{"formula": "a 6-atom Ni cluster on bare rutile TiO2(110)", "case": "lowest form found, unreacted with the surface", "xc": "PBEsol", "remark": "the same calculation in r2SCAN+rVV10 missed its lab check; depends on the slab's thickness", "per-atom dissociation energy of the supported cluster into isolated adatoms [eV]": 0.75, "formation energy per atom relative to the bulk metal [eV]": 1.53, "mean adsorption energy per atom relative to free atoms (positive = exothermic) [eV]": 3.93, "splitting energy into 4-atom + 2-atom adsorbed clusters [eV]": 2.12, "splitting energy into 3-atom + 3-atom adsorbed clusters [eV]": 2.49}
{"formula": "Mn2 supported on trimethylsilylated α-cristobalite SiO2(101) with OSiMe3 and OH surface densities of 2.4 and 2.4 nm⁻², respectively", "case": "lowest-energy isomer identified, without surface reaction", "xc": "HSE06+D3(BJ)//r2SCAN+rVV10", "remark": "the same calculation in r2SCAN+rVV10 missed its lab check; an atom lies within the surface; may include a change of the surface itself; rests on an intact structure that is metastable against reacting with the surface", "per-atom dissociation energy of the supported cluster into isolated adatoms [eV]": -0.12, "energy to remove one atom from the cluster as an isolated adatom [eV]": -0.24}
{"formula": "a 6-atom Pd cluster on hydroxylated monoclinic HfO2(-111), with 2.3 terminal OH and 2.3 bridging OH per nm²", "case": "lowest form found, unreacted with the surface", "xc": "rev-vdW-DF2", "remark": "the same calculation in r2SCAN+rVV10 missed its lab check", "per-atom dissociation energy of the supported cluster into isolated adatoms [eV]": 0.28, "energy to remove one atom from the cluster as an isolated adatom [eV]": 0.88, "formation energy per atom relative to the bulk metal [eV]": 1.37, "mean adsorption energy per atom relative to free atoms (positive = exothermic) [eV]": 2.65, "splitting energy into 4-atom + 2-atom adsorbed clusters [eV]": 1.61, "splitting energy into 3-atom + 3-atom adsorbed clusters [eV]": 2.68}
{"formula": "Sb cluster of 2 atoms on β-Si3N4(10-10) carrying 4.5 NH2/nm² and 4.5 NH/nm²", "case": "lowest-energy isomer identified, without surface reaction", "xc": "HSE06+D3(BJ)//r2SCAN+rVV10", "remark": "the same calculation in r2SCAN+rVV10 missed its lab check; may include a change of the surface itself", "per-atom dissociation energy of the supported cluster into isolated adatoms [eV]": 1.35, "energy to remove one atom from the cluster as an isolated adatom [eV]": 2.71, "mean adsorption energy per atom relative to free atoms (positive = exothermic) [eV]": 1.95}
{"formula": "Rh 6-mer on Si(111) with a complete CH3 termination of one CH3 on every top Si atom", "case": "lowest-energy isomer identified, without surface reaction", "xc": "r2SCAN+rVV10", "remark": "this method missed its lab check; may include a change of the surface itself; an atom lies within the surface; the lowest form lies wholly beneath the top layer; the flat form isn't level", "per-atom dissociation energy of the supported cluster into isolated adatoms [eV]": 0.94, "energy to remove one atom from the cluster as an isolated adatom [eV]": 1.10}